DFT results

r²SCAN+rVV10 run on Me2NNH2 adsorbed on bare Cu(111), adsorbed as the whole molecule, 1.14 per square nanometre finished: min. d(N–Cu), adsorbate N to surface Cu = 2.13 Å, largest-magnitude change in N-N bond length on adsorption (signed) = 0.036 Å, largest Δd(C-N) on adsorption = 0.016 Å